Relaxed structures from a DFT study of Ge on Pt's site at the 1/2⟨110⟩ 60° dislocation in Pt (Fm-3m)

They can include metastable forms and reference structures, such as a clean host or a free molecule. Learned potentials proposed many of the starting structures, and made any amorphous part.

The defect in the dipole's cell (GePt629), relaxed in PBEsol with the first 426 atoms held:
630
Lattice="42.2779 0 -0.6929 1.1936 27.1104 0.6847 0 0 8.3149" pbc="T T T"
Pt 24.826 0.915 -0.37
Pt 19.886 1.14 -0.294
Pt 26.504 3.087 -0.287
Pt 14.929 1.365 -0.198
Pt 28.166 5.28 -0.194
Pt 23.306 5.441 -0.23
Pt 25.012 7.633 -0.173
Pt 39.349 7.726 -0.17
Pt 31.406 2.979 -0.138
Pt 41.211 3.319 -0.053
Pt 33.006 5.25 -0.098
Pt 37.839 5.403 -0.083
Pt 29.799 7.508 -0.136
Pt 34.577 7.553 -0.115
Pt 26.667 9.852 -0.117
Pt 36.293 3.096 -0.031
Pt 23.578 12.271 -0.046
Pt 20.491 14.74 0.061
Pt 22.11 16.962 0.119
Pt 6.497 8.136 0.16
Pt 23.827 19.183 0.162
Pt 19.104 19.406 0.208
Pt 20.867 21.591 0.25
Pt 3.283 10.302 0.276
Pt 22.611 23.738 0.27
Pt 24.325 25.874 0.278
Pt 1.832 7.935 0.397
Pt 19.376 26.111 0.375
Pt 3.902 3.552 0.641
Pt 0.425 5.613 0.55
Pt 2.385 1.282 0.67
Pt 5.384 5.79 0.67
Pt 7.409 1.505 0.841
Pt 27.291 0.828 1.023
Pt 22.359 1.022 1.047
Pt 17.409 1.259 1.143
Pt 24.053 3.176 1.091
Pt 12.444 1.446 1.191
Pt 28.954 3.017 1.151
Pt 19.124 3.394 1.151
Pt 9.064 3.68 1.159
Pt 30.59 5.237 1.244
Pt 25.738 5.352 1.16
Pt 20.866 5.542 1.173
Pt 15.929 5.752 1.247
Pt 27.405 7.556 1.227
Pt 22.625 7.728 1.214
Pt 41.734 7.829 1.162
Pt 33.849 3.011 1.324
Pt 14.135 3.605 1.255
Pt 35.419 5.313 1.308
Pt 40.266 5.507 1.277
Pt 10.762 5.854 1.346
Pt 32.19 7.507 1.269
Pt 36.963 7.631 1.253
Pt 17.899 7.949 1.26
Pt 13.284 8.148 1.343
Pt 24.306 9.941 1.27
Pt 19.616 10.17 1.302
Pt 25.925 12.167 1.324
Pt 42.171 1.156 1.377
Pt 38.747 3.204 1.353
Pt 8.763 8.133 1.436
Pt 14.958 10.408 1.369
Pt 21.236 12.392 1.36
Pt 16.558 12.638 1.411
Pt 22.828 14.614 1.423
Pt 2.049 26.11 1.411
Pt 7.009 26.345 1.436
Pt 10.299 10.499 1.458
Pt 11.866 12.784 1.473
Pt 18.149 14.861 1.467
Pt 13.451 15.044 1.499
Pt 8.742 15.061 1.545
Pt 19.773 17.083 1.526
Pt 15.062 17.283 1.539
Pt 10.327 17.362 1.539
Pt 7.154 19.589 1.536
Pt 3.893 21.74 1.505
Pt 8.726 21.892 1.52
Pt 5.439 24.047 1.453
Pt 5.625 10.413 1.583
Pt 7.17 12.741 1.56
Pt 4.032 14.919 1.631
Pt 5.595 17.263 1.58
Pt 21.477 19.298 1.577
Pt 16.719 19.502 1.596
Pt 11.931 19.631 1.558
Pt 23.322 21.483 1.603
Pt 13.566 21.857 1.617
Pt 25.098 23.625 1.606
Pt 10.327 24.161 1.561
Pt 4.186 8.041 1.68
Pt 0.937 10.184 1.742
Pt 2.468 12.557 1.679
Pt 18.426 21.693 1.653
Pt 20.14 23.853 1.695
Pt 15.229 24.049 1.711
Pt 21.849 25.993 1.715
Pt 11.971 26.372 1.709
Pt 16.908 26.219 1.792
Pt 2.878 5.714 1.933
Pt 1.406 3.435 2.005
Pt 4.893 1.414 2.082
Pt 6.46 3.672 2.175
Pt 24.826 0.915 2.402
Pt 19.886 1.14 2.478
Pt 9.943 1.492 2.474
Pt 26.504 3.087 2.484
Pt 21.594 3.28 2.498
Pt 23.306 5.441 2.541
Pt 14.929 1.365 2.573
Pt 31.406 2.979 2.634
Pt 16.637 3.508 2.587
Pt 28.166 5.28 2.577
Pt 18.411 5.65 2.59
Pt 8.079 5.824 2.644
Pt 29.799 7.508 2.636
Pt 25.012 7.633 2.599
Pt 39.349 7.726 2.602
Pt 20.252 7.835 2.617
Pt 36.293 3.096 2.741
Pt 41.211 3.319 2.719
Pt 11.615 3.668 2.662
Pt 33.006 5.25 2.674
Pt 37.839 5.403 2.688
Pt 13.394 5.828 2.683
Pt 34.577 7.553 2.657
Pt 15.576 8.061 2.684
Pt 26.667 9.852 2.654
Pt 21.955 10.049 2.667
Pt 17.285 10.295 2.717
Pt 23.578 12.271 2.726
Pt 11.017 8.177 2.773
Pt 12.629 10.482 2.798
Pt 18.898 12.518 2.77
Pt 14.214 12.732 2.826
Pt 20.491 14.74 2.833
Pt 2.986 23.939 2.84
Pt 4.534 26.236 2.789
Pt 6.497 8.136 2.932
Pt 7.97 10.47 2.898
Pt 9.519 12.784 2.899
Pt 15.803 14.967 2.87
Pt 11.096 15.078 2.904
Pt 22.11 16.962 2.891
Pt 17.423 17.193 2.923
Pt 7.96 17.331 2.938
Pt 12.695 17.344 2.923
Pt 23.827 19.183 2.934
Pt 4.767 19.512 2.939
Pt 9.541 19.634 2.925
Pt 6.312 21.83 2.886
Pt 11.142 21.902 2.95
Pt 7.883 24.131 2.87
Pt 9.486 26.403 2.935
Pt 3.283 10.302 3.048
Pt 4.817 12.664 3.001
Pt 6.387 15.004 2.968
Pt 19.104 19.406 2.98
Pt 14.325 19.58 2.967
Pt 20.867 21.591 3.021
Pt 15.994 21.783 3.035
Pt 22.611 23.738 3.042
Pt 12.779 24.121 3.044
Pt 24.325 25.874 3.05
Pt 17.681 23.958 3.103
Pt 19.376 26.111 3.147
Pt 1.832 7.935 3.169
Pt 14.443 26.308 3.173
Pt 0.425 5.613 3.322
Pt 2.385 1.282 3.441
Pt 3.902 3.552 3.412
Pt 5.385 5.79 3.442
Pt 7.409 1.505 3.613
Pt 27.291 0.828 3.794
Pt 22.359 1.022 3.818
Pt 17.409 1.259 3.915
Pt 28.954 3.017 3.923
Pt 24.053 3.176 3.863
Pt 19.124 3.394 3.923
Pt 9.064 3.68 3.931
Pt 25.738 5.352 3.931
Pt 20.866 5.543 3.944
Pt 41.734 7.829 3.933
Pt 12.444 1.446 3.963
Pt 14.135 3.605 4.027
Pt 30.59 5.237 4.016
Pt 40.266 5.507 4.048
Pt 15.929 5.752 4.018
Pt 32.19 7.507 4.04
Pt 27.405 7.556 3.998
Pt 36.963 7.631 4.025
Pt 22.625 7.728 3.986
Pt 17.9 7.949 4.032
Pt 24.306 9.941 4.042
Pt 42.171 1.156 4.149
Pt 33.849 3.011 4.096
Pt 38.747 3.204 4.125
Pt 35.419 5.313 4.079
Pt 10.763 5.854 4.118
Pt 13.284 8.148 4.114
Pt 19.616 10.17 4.074
Pt 14.958 10.408 4.14
Pt 25.925 12.167 4.095
Pt 21.236 12.392 4.132
Pt 8.763 8.133 4.208
Pt 10.299 10.499 4.23
Pt 16.558 12.638 4.183
Pt 11.866 12.784 4.245
Pt 22.828 14.614 4.195
Pt 18.149 14.861 4.239
Pt 5.439 24.047 4.225
Pt 2.049 26.11 4.182
Pt 7.009 26.345 4.208
Pt 7.17 12.741 4.331
Pt 13.451 15.044 4.271
Pt 8.742 15.061 4.316
Pt 19.773 17.083 4.298
Pt 15.062 17.283 4.311
Pt 10.327 17.362 4.311
Pt 21.477 19.298 4.349
Pt 7.153 19.589 4.308
Pt 11.931 19.631 4.33
Pt 3.893 21.74 4.277
Pt 8.726 21.892 4.292
Pt 10.327 24.161 4.332
Pt 5.625 10.413 4.355
Pt 2.468 12.557 4.45
Pt 4.032 14.919 4.403
Pt 5.595 17.263 4.352
Pt 16.719 19.502 4.367
Pt 23.322 21.483 4.375
Pt 18.426 21.693 4.425
Pt 13.566 21.857 4.389
Pt 25.097 23.625 4.377
Pt 4.186 8.041 4.452
Pt 0.937 10.184 4.514
Pt 20.14 23.853 4.467
Pt 15.229 24.049 4.482
Pt 21.849 25.992 4.487
Pt 11.971 26.372 4.48
Pt 16.908 26.219 4.564
Pt 2.878 5.714 4.705
Pt 1.406 3.435 4.777
Pt 4.894 1.414 4.854
Pt 6.46 3.672 4.947
Pt 24.826 0.915 5.174
Pt 19.886 1.14 5.25
Pt 9.943 1.492 5.246
Pt 14.929 1.365 5.345
Pt 26.504 3.087 5.256
Pt 21.594 3.28 5.27
Pt 28.166 5.28 5.349
Pt 23.306 5.441 5.313
Pt 31.406 2.979 5.406
Pt 16.638 3.508 5.359
Pt 11.615 3.668 5.433
Pt 33.006 5.25 5.445
Pt 18.412 5.65 5.362
Pt 8.079 5.824 5.416
Pt 29.799 7.508 5.408
Pt 25.012 7.633 5.37
Pt 34.577 7.553 5.428
Pt 39.349 7.726 5.373
Pt 20.252 7.835 5.389
Pt 26.667 9.852 5.426
Pt 21.955 10.049 5.439
Pt 36.293 3.096 5.513
Pt 41.211 3.319 5.491
Pt 37.839 5.403 5.46
Pt 13.394 5.828 5.455
Pt 15.576 8.061 5.456
Pt 11.017 8.177 5.545
Pt 17.285 10.295 5.489
Pt 23.578 12.271 5.498
Pt 18.898 12.518 5.542
Pt 12.629 10.482 5.569
Pt 14.214 12.732 5.597
Pt 20.491 14.74 5.604
Pt 15.803 14.967 5.641
Pt 2.986 23.939 5.612
Pt 7.883 24.131 5.642
Pt 4.534 26.236 5.56
Pt 6.497 8.136 5.703
Pt 7.97 10.47 5.67
Pt 9.519 12.784 5.67
Pt 6.387 15.004 5.739
Pt 11.096 15.078 5.675
Pt 22.11 16.962 5.663
Pt 17.423 17.193 5.695
Pt 7.96 17.331 5.71
Pt 12.695 17.344 5.695
Pt 23.827 19.183 5.705
Pt 4.767 19.512 5.711
Pt 9.541 19.634 5.697
Pt 14.325 19.58 5.739
Pt 6.312 21.83 5.658
Pt 11.142 21.902 5.722
Pt 9.486 26.403 5.706
Pt 3.283 10.302 5.819
Pt 4.817 12.664 5.772
Pt 19.104 19.406 5.751
Pt 20.867 21.591 5.793
Pt 15.994 21.783 5.807
Pt 22.61 23.738 5.813
Pt 12.779 24.121 5.815
Pt 24.325 25.874 5.822
Pt 1.832 7.935 5.94
Pt 17.68 23.958 5.875
Pt 19.376 26.111 5.919
Pt 14.443 26.308 5.944
Pt 0.425 5.613 6.093
Pt 2.385 1.282 6.213
Pt 3.902 3.552 6.184
Pt 5.385 5.79 6.213
Pt 7.409 1.505 6.384
Pt 27.291 0.828 6.566
Pt 22.359 1.022 6.59
Pt 24.053 3.176 6.634
Pt 17.409 1.259 6.687
Pt 12.444 1.446 6.735
Pt 28.954 3.017 6.695
Pt 19.124 3.394 6.695
Pt 9.064 3.68 6.702
Pt 25.738 5.352 6.703
Pt 20.866 5.543 6.716
Pt 41.734 7.829 6.705
Pt 14.135 3.605 6.798
Pt 30.59 5.237 6.788
Pt 40.266 5.507 6.82
Pt 15.929 5.752 6.79
Pt 32.19 7.507 6.812
Pt 27.405 7.556 6.77
Pt 36.963 7.631 6.797
Pt 22.625 7.728 6.758
Pt 17.9 7.949 6.803
Pt 24.306 9.941 6.814
Pt 19.616 10.17 6.846
Pt 42.171 1.156 6.921
Pt 33.849 3.011 6.867
Pt 38.747 3.204 6.897
Pt 35.419 5.313 6.851
Pt 10.762 5.854 6.889
Pt 13.284 8.148 6.886
Pt 14.958 10.408 6.912
Pt 25.925 12.167 6.867
Pt 21.236 12.392 6.904
Pt 8.763 8.133 6.98
Pt 10.299 10.499 7.002
Pt 16.558 12.638 6.954
Pt 11.866 12.784 7.017
Pt 22.828 14.614 6.966
Pt 18.149 14.861 7.011
Pt 13.451 15.044 7.042
Pt 3.893 21.74 7.048
Pt 5.439 24.047 6.996
Pt 2.049 26.11 6.954
Pt 7.009 26.345 6.979
Pt 5.625 10.413 7.126
Pt 7.17 12.741 7.103
Pt 8.742 15.061 7.088
Pt 19.773 17.083 7.07
Pt 5.595 17.263 7.123
Pt 15.062 17.283 7.083
Pt 10.327 17.362 7.083
Pt 21.477 19.298 7.12
Pt 16.719 19.502 7.139
Pt 7.153 19.589 7.08
Pt 11.931 19.631 7.101
Pt 23.322 21.483 7.147
Pt 8.726 21.892 7.063
Pt 25.097 23.625 7.149
Pt 10.327 24.161 7.104
Pt 4.186 8.041 7.224
Pt 2.468 12.557 7.222
Pt 4.032 14.919 7.174
Pt 18.426 21.693 7.196
Pt 13.566 21.857 7.16
Pt 20.14 23.853 7.239
Pt 0.937 10.184 7.286
Pt 15.229 24.049 7.254
Pt 21.849 25.992 7.259
Pt 16.908 26.219 7.336
Pt 11.971 26.372 7.252
Pt 1.406 3.435 7.549
Pt 2.878 5.714 7.477
Pt 4.893 1.414 7.625
Pt 6.46 3.672 7.718
Pt 9.943 1.492 8.018
Pt 21.594 3.28 8.042
Pt 16.637 3.508 8.131
Pt 18.411 5.65 8.134
Pt 11.615 3.668 8.205
Pt 8.079 5.824 8.187
Pt 13.393 5.828 8.227
Pt 20.252 7.835 8.16
Pt 15.576 8.061 8.227
Pt 21.955 10.049 8.211
Pt 11.017 8.177 8.317
Pt 17.285 10.295 8.261
Pt 12.629 10.482 8.341
Pt 18.898 12.518 8.314
Pt 4.533 26.236 8.332
Pt 7.97 10.47 8.442
Pt 14.214 12.732 8.369
Pt 9.519 12.784 8.442
Pt 15.803 14.967 8.413
Pt 11.096 15.078 8.447
Pt 6.312 21.83 8.429
Pt 2.986 23.939 8.384
Pt 7.883 24.131 8.414
Pt 4.817 12.664 8.544
Pt 6.387 15.004 8.511
Pt 17.423 17.193 8.467
Pt 7.96 17.331 8.482
Pt 12.695 17.344 8.467
Pt 4.767 19.512 8.483
Pt 9.541 19.634 8.468
Pt 14.325 19.58 8.511
Pt 11.142 21.902 8.493
Pt 9.485 26.403 8.478
Pt 15.994 21.783 8.578
Pt 17.68 23.958 8.647
Pt 12.779 24.121 8.587
Pt 14.443 26.308 8.716
Pt 29.763 0.77 -0.283
Pt 40.86 10.075 -0.265
Pt 42.398 12.444 -0.336
Pt 39.259 14.593 -0.264
Pt 36.135 9.881 -0.159
Pt 37.698 12.23 -0.213
Pt 31.403 9.776 -0.116
Pt 28.276 12.093 -0.076
Pt 32.988 12.079 -0.12
Pt 34.558 14.407 -0.136
Pt 34.727 0.793 -0.011
Pt 39.684 1.033 0.01
Pt 29.86 14.352 -0.047
Pt 25.169 14.497 0.012
Pt 31.428 16.638 -0.025
Pt 32.972 19.009 0.021
Pt 26.77 16.729 0.058
Pt 28.453 18.987 0.088
Pt 30.907 21.281 0.107
Pt 25.801 21.38 0.178
Pt 27.597 23.532 0.177
Pt 29.288 25.696 0.241
Pt 32.649 23.477 0.284
Pt 34.331 25.63 0.602
Pt 39.345 25.86 0.749
Pt 36.344 21.358 0.793
Pt 37.829 23.587 0.786
Pt 42.796 23.825 0.775
Pt 41.302 21.53 0.858
Pt 39.876 19.211 0.986
Pt 40.05 12.331 1.112
Pt 41.607 14.704 1.056
Pt 38.439 16.854 1.122
Pt 38.5 9.968 1.18
Pt 35.344 12.138 1.225
Pt 36.913 14.471 1.193
Pt 35.234 19 1.237
Pt 32.254 0.738 1.268
Pt 29.034 9.793 1.271
Pt 33.77 9.812 1.256
Pt 30.633 12.061 1.291
Pt 32.209 14.357 1.299
Pt 33.755 16.672 1.308
Pt 37.203 0.908 1.404
Pt 27.513 14.405 1.371
Pt 29.097 16.656 1.404
Pt 24.442 16.84 1.478
Pt 30.708 18.959 1.457
Pt 26.161 19.073 1.518
Pt 28.342 21.307 1.522
Pt 2.379 19.419 1.583
Pt 33.652 21.319 1.553
Pt 30.116 23.478 1.555
Pt 26.804 25.771 1.625
Pt 0.87 17.071 1.673
Pt 31.793 25.659 1.729
Pt 35.281 23.466 2.055
Pt 36.848 25.728 2.12
Pt 41.84 25.987 2.12
Pt 40.328 23.708 2.183
Pt 42.276 19.317 2.317
Pt 38.86 21.427 2.255
Pt 42.398 12.443 2.435
Pt 40.79 16.961 2.428
Pt 29.762 0.773 2.487
Pt 40.86 10.074 2.507
Pt 39.26 14.586 2.506
Pt 37.542 19.102 2.477
Pt 36.134 9.876 2.614
Pt 37.701 12.209 2.561
Pt 34.559 14.4 2.636
Pt 36.107 16.72 2.606
Pt 31.403 9.779 2.655
Pt 28.278 12.093 2.696
Pt 32.988 12.083 2.651
Pt 29.861 14.355 2.725
Pt 31.425 16.644 2.749
Pt 34.73 0.797 2.762
Pt 39.685 1.032 2.783
Pt 25.168 14.497 2.784
Pt 26.77 16.728 2.831
Pt 32.986 19.008 2.773
Pt 28.457 18.991 2.876
Pt 30.989 21.287 2.874
Pt 25.812 21.382 2.949
Pt 1.466 21.641 2.908
Pt 27.602 23.534 2.948
Pt 3.23 17.174 3.006
Pt 32.675 23.476 3.044
Pt 29.289 25.698 3.011
Pt 1.678 14.815 3.073
Pt 34.339 25.636 3.376
Pt 42.799 23.826 3.549
Pt 39.349 25.859 3.523
Pt 36.359 21.336 3.56
Pt 41.313 21.535 3.632
Pt 37.833 23.584 3.56
Pt 41.607 14.704 3.827
Pt 39.916 19.211 3.758
Pt 40.05 12.329 3.886
Pt 38.448 16.838 3.898
Pt 32.255 0.738 4.041
Pt 29.034 9.793 4.042
Pt 33.77 9.812 4.028
Pt 38.499 9.967 3.955
Pt 35.343 12.138 3.998
Pt 36.913 14.469 3.959
Pt 35.25 18.989 4.031
Pt 30.632 12.06 4.063
Pt 27.513 14.404 4.142
Pt 32.21 14.359 4.072
Pt 33.755 16.679 4.074
Pt 37.198 0.905 4.176
Pt 29.102 16.657 4.179
Pt 24.442 16.839 4.25
Pt 30.759 18.964 4.23
Pt 26.159 19.072 4.286
Pt 28.346 21.313 4.293
Pt 33.631 21.316 4.316
Pt 30.122 23.483 4.317
Pt 0.869 17.072 4.445
Pt 2.381 19.419 4.354
Pt 26.803 25.772 4.396
Pt 31.791 25.666 4.495
Pt 35.277 23.444 4.83
Pt 36.842 25.716 4.894
Pt 41.834 25.984 4.894
Pt 38.837 21.419 5.028
Pt 40.306 23.7 4.958
Pt 42.279 19.319 5.095
Pt 42.398 12.443 5.207
Pt 40.794 16.964 5.203
Pt 37.563 19.098 5.229
Pt 29.764 0.772 5.26
Pt 40.861 10.074 5.279
Pt 37.697 12.226 5.334
Pt 39.261 14.587 5.278
Pt 31.403 9.776 5.426
Pt 36.135 9.88 5.386
Pt 32.988 12.08 5.422
Pt 34.56 14.409 5.407
Pt 36.098 16.761 5.386
Pt 34.727 0.791 5.534
Pt 28.276 12.092 5.467
Pt 29.859 14.35 5.495
Pt 31.435 16.638 5.52
Pt 39.679 1.029 5.554
Pt 25.169 14.497 5.555
Pt 26.772 16.729 5.601
Pt 28.459 18.989 5.634
Pt 33.078 19.015 5.607
Pt 30.919 21.287 5.643
Pt 25.801 21.38 5.719
Pt 1.465 21.64 5.683
Pt 27.598 23.534 5.718
Pt 1.678 14.815 5.844
Pt 3.23 17.174 5.778
Pt 32.653 23.487 5.8
Pt 29.288 25.697 5.782
Pt 34.331 25.627 6.146
Pt 36.188 21.22 6.341
Pt 37.778 23.538 6.336
Pt 42.79 23.824 6.32
Pt 39.331 25.849 6.293
Pt 41.296 21.532 6.401
Pt 39.893 19.212 6.541
Pt 41.607 14.706 6.599
Pt 38.499 9.972 6.725
Pt 40.05 12.332 6.657
Pt 36.909 14.495 6.731
Pt 38.449 16.849 6.671
Pt 32.254 0.736 6.812
Pt 29.034 9.793 6.814
Pt 33.77 9.811 6.799
Pt 30.63 12.054 6.835
Pt 35.343 12.144 6.769
Pt 32.203 14.342 6.842
Ge 35.23 18.95 6.846
Pt 37.195 0.902 6.947
Pt 27.512 14.404 6.914
Pt 29.102 16.655 6.947
Pt 33.758 16.671 6.851
Pt 24.443 16.839 7.021
Pt 30.737 18.955 6.976
Pt 26.156 19.072 7.057
Pt 2.381 19.42 7.128
Pt 28.315 21.306 7.063
Pt 33.46 21.328 7.1
Pt 30.109 23.481 7.092
Pt 0.87 17.073 7.218
Pt 26.803 25.771 7.168
Pt 31.787 25.66 7.272
Pt 35.239 23.43 7.592
Pt 40.308 23.703 7.723
Pt 36.831 25.708 7.66
Pt 41.832 25.984 7.663
Pt 38.834 21.424 7.792
Pt 42.27 19.318 7.865
Pt 40.793 16.965 7.977
Pt 37.471 19.126 7.969
Pt 36.098 16.745 8.144
Pt 3.231 17.174 8.55
Pt 1.461 21.639 8.452
Pt 1.678 14.815 8.616
